formula, space group, theory, result
In6WO12, No. 148, r²SCAN, O 2p electron count per atom (filled states) 4.9; mean energy of the filled oxygen 2p states measured from the valence band edge -1.98 eV
SrY4S6, No. 63, r²SCAN, interband part of Im ε(ω) at a photon energy of 3 eV 0.95; interband part of Im ε(ω) at a photon energy of 5 eV 6.8
Ac2MgGa7, P-4m2, r²SCAN, V_zz at the Ac nucleus 10.7 ×10²¹ V/m²; electric field gradient asymmetry η at the actinium nucleus 0.56; V_zz at the Mg nucleus -1.42 ×10²¹ V/m²; electric field gradient asymmetry η at the magnesium nucleus 0.00; magnitude of the Mg quadrupole coupling constant 6.83 MHz; maximum magnesium nuclear quadrupole resonance (NQR) frequency 2.05 MHz
La6NiRhIr2, No. 146, r²SCAN, Bader volume averaged over La sites 28.2 Å³; Bader volume averaged over Ni sites 26.5 Å³; Bader volume averaged over Rh sites 31.0 Å³; Bader volume averaged over Ir sites 33.9 Å³
C6H9NO3, No. 29, r2SCAN+rVV10, C 2p electron count per atom (filled states) 2.6; mean energy of the filled carbon 2p states measured from the valence band edge -4.09 eV; H 1s electron count per atom (filled states) 0.7; mean energy of the filled hydrogen 1s states measured from the valence band edge -4.35 eV; O 2p electron count per atom (filled states) 4.5; mean energy of the filled oxygen 2p states measured from the valence band edge -3.43 eV
SrAg9Zn3, No. 12, r²SCAN, "Drude plasma energy ħΩ_p 6.00 eV; RMS Fermi velocity 8.86 ×10⁵ m/s; λ × ρ_0 12.7 ×10⁻¹⁶ Ω m²; minimum plasma energy ħω_p 5.80 eV; ω_p,max 6.22 eV; ρλ along the most favorable axis 11.7 ×10⁻¹⁶ Ω m²"
YMg2Si2, No. 123, r²SCAN, real part of the dielectric function at 633 nm 7.8; imaginary permittivity ε″ at 633 nm 18
Na2TiV2S6, C2/m, r²SCAN, V–S nearest-neighbor distance 2.37 Å; Ti–S nearest-neighbor distance 2.42 Å; Na–S nearest-neighbor distance 2.81 Å
Sc3SeI4Cl3, No. 156, r2SCAN+rVV10, mean energy of the filled chlorine 3p states measured from the valence band edge -3.30 eV
CoNb2O6, P42/mnm, r2SCAN+U, electron effective mass 2.30 m_e
Y3Ni4Ga4, No. 217, r²SCAN, density of electronic states at ε_F 0.52 per eV per atom
BaRhSb2, Cmcm, r2SCAN+rVV10, theoretical E_gap 0.00 eV